Computed values

eitelite Na₂Mg(CO₃)₂ (0001) (top layer Na, then CO₃) was studied in r2SCAN, where its out-of-plane displacement of outer sodium atoms (positive away from the slab centre) equals -0.43 angstrom.

SrMnSeO₆ (0001) (#149) (top layer a half-occupied layer of Sr, then 3 O, from the bulk band edges) was studied in HSE06, where its EA equals 0.66 eV.

Within r2SCAN, YNiAl₄Ge₂ (0001) (#166) (top layer a half-occupied layer of Y, then Ge) is found to have an out-of-plane displacement of outer yttrium atoms (positive away from the slab centre) of -0.40 angstrom.

Within r2SCAN, a substitutionally disordered alloy of Zn₀.₇₅Cd₀.₂₅GeP₂ (#122) is found to have an atomic volume of 20.5 Å³/atom.

A random alloy of La0.75Y0.25VO3 (P21/c) was studied in r2SCAN+U, where its mixing energy equals 13.8 meV atom⁻¹, its ΔH_mix/[x(1 − x)] equals 0.369 eV per shared site, its spin magnetisation per atom equals 0.00 μ_B/atom, its mass density equals 6.25 g/cc and its deviation from Vegard's law, (V − V_Vegard)/V_Vegard equals 0.4 %.

The (010) surface of Zr3S (Cmcm) (ending in S over 2 Zr) was studied in r2SCAN, where its azimuthally averaged tensile surface stress equals 3.6 N/m.

A Sb-on-Si antisite defect in CdSiSb₂ (#122) was studied in r2SCAN+rVV10 with HSE06 band edges (remark: further charges may be stable), where its zero-phonon transition energy for hole capture by the q = -1 defect equals 0.72 eV and its relaxation energy E_rel (hole capture, initial charge -1) equals 0.69 eV.

Within r2SCAN with HSE06 band edges, an In vacancy defect in CuInZrSe₃ (#63) (at the allowed chemical potentials that minimize its formation energy) is found to have an energy of formation for net charge 0 with the electron chemical potential at the VBM of 0.12 eV and an energy of formation for net charge -1 with the electron chemical potential at the VBM of 0.12 eV.

Within DD-RSH-CAM, a Ge-on-S antisite defect in olivine-type Mg₂GeS₄ (8d site (0.17, 0.52, 0.25)) (remark: further charges may be stable) is found to have a (+4/+3) thermodynamic transition level above the valence band edge of 0.41 eV, a (+4/+3) thermodynamic transition level below the conduction band edge of 3.85 eV, a (+3/+2) thermodynamic transition level above the valence band edge of 1.33 eV, a (+3/+2) thermodynamic transition level below the conduction band edge of 2.93 eV, a (+2/+1) thermodynamic transition level above the valence band edge of 1.69 eV and a (+2/+1) thermodynamic transition level below the conduction band edge of 2.57 eV.

Within r2SCAN, Ca₅Si₂N₆ (#12) is found to have a hull distance of 0.0 meV atom⁻¹, a crystal binding energy relative to isolated atoms of 5.08 eV per atom and a mass density of 3.08 g/cc.

Within HSE06, the (11-20) surface of BaZnMnF6 (P312) (ending in F over F and F, from the bulk band edges) is found to have an ionization energy of 6.62 eV.

ThIrAl (112̄0) (#189) (top layer 2 Al, then 3 Ir) was studied in r2SCAN, where its vacuum work function equals 4.13 eV.

Within r2SCAN+rVV10, BiMo₂O₇(O₃) (#11) is found to have an exfoliation energy of 27.9 meV/Å^2, an energy cost per atom of exfoliating a layer of 78 meV atom⁻¹ and an E_exf (unrelaxed layer) of 35.4 meV/Å^2.

The C–vacancy complex (C_Si–Vac_Si) in 3C-SiC (#216) was studied in HSE06 (remark: C_Si–v_Si(+1) can rearrange into a lower defect; C_Si–v_Si can rearrange into a lower defect), where its (+1/0) thermodynamic transition level above the valence band edge equals 0.43 eV and its (+1/0) thermodynamic transition level below the conduction band edge equals 1.79 eV.

AgCoF₅ (001) (#15) (top layer a half-occupied layer of F, then F and F) was studied in r2SCAN+U, where its energy of occupied surface states above the valence band maximum equals 0.16 eV and its azimuthally averaged tensile surface stress equals 0.3 N/m.

The (10-10) surface of Cs3B6H12Se4Br (P63mc) (ending in 2 H over Se, B, half a plane of H, B2H2 and Se, from the bulk band edges) was studied in r2SCAN, where its EA equals 1.73 eV.

Within HSE06, the (11-1) surface of AuAsO4 (C2/c) (ending in O (out of AsO2) over AsO (out of AsO2) and O, from the bulk band edges) is found to have an EA of 5.21 eV.

Within HSE06, SnS (150) (#36) (top layer Sn, then S and Sn, from the bulk band edges) is found to have an ionization energy of 4.64 eV. Experiment gives SnS (Pnma) an ionisation energy of 4.71 eV (single crystal, 300 K, XPS).

Mg replacing In in In₂AlN₃ (#36) was studied in r2SCAN with HSE06 band edges (remark: further charges may be stable), where its (0/−1) thermodynamic transition level above the valence band edge equals 0.43 eV and its (0/−1) thermodynamic transition level below the conduction band edge equals 1.63 eV.

Within r2SCAN, the (100) surface of CuNbO3 (P21/c) (ending in O over CuNbO, from the bulk band edges) is found to have an EA of 4.50 eV.

A neutral As vacancy defect in ZnGeAs₂ (#115) (As-rich) was studied in r2SCAN, where its unrelaxed defect formation energy equals 2.56 eV.

CeAs₂O₆F₂ (#164) was studied in r2SCAN+rVV10, where its E_f equals -2.19 eV per atom.

V₅Se₄ (#12) was studied in r2SCAN, where its atomic volume equals 18.4 Å³/atom.

Within r2SCAN, Ni₂Pt₃Zn (100) (#123) (top layer a half-occupied layer of Pt, then Ni₂Zn) is found to have a vacuum work function of 4.53 eV.

Within r2SCAN, the (210) surface of Lu2TiO5 (Pnma) (ending in 4 O over O) is found to have an azimuthally averaged tensile surface stress of 2.5 N/m.

Within r2SCAN+rVV10, SbAsTe₃ (001) (#12) (top layer As, then Te) is found to have an out-of-plane displacement of outer arsenic atoms (positive away from the slab centre) of -0.23 angstrom.

The Nb–N complex (Nb_Hf–Nᵢ) in monoclinic HfO₂ was studied in HSE06 (remark: Nb_Hf–N_i(-2) can rearrange into a lower defect; Nb_Hf–N_i can rearrange into a lower defect), where its spin magnetic moment in the -2 charge state equals 0 μB.

Within HSE06, LaFe₃(BO₃)₄ (112̄3) (#155) (top layer 3 O, then B, from the bulk band edges) is found to have an ionization energy of 7.48 eV.

Within r2SCAN+rVV10, KHgSbS₃ (113̄) (#15) (top layer a half-occupied layer of K, then S) is found to have a surface energy per unit area of 0.38 J m-2.

Within r2SCAN, Cu₂CdGeS₄ (103) (#121) (top layer Cu, then S, from the bulk band edges) is found to have an ionization energy of 5.18 eV.

Within r2SCAN+rVV10 with HSE06 band edges, a W vacancy defect in WS₂ (#187) (2h position, fractional coordinates 1/3, 2/3, 0.32) (remark: further charges may be stable) is found to have a (0/−1) thermodynamic transition level above the valence band edge of 0.46 eV, a (0/−1) thermodynamic transition level below the conduction band edge of 1.22 eV, a (−1/−2) thermodynamic transition level above the valence band edge of 1.02 eV and a (−1/−2) thermodynamic transition level below the conduction band edge of 0.66 eV.

A Mg vacancy defect in BaSr₂MgSi₂O₈ (#164) was studied in r2SCAN with HSE06 band edges, where its (−1/−2) thermodynamic transition level above the valence band edge equals 1.31 eV and its (−1/−2) thermodynamic transition level below the conduction band edge equals 5.35 eV.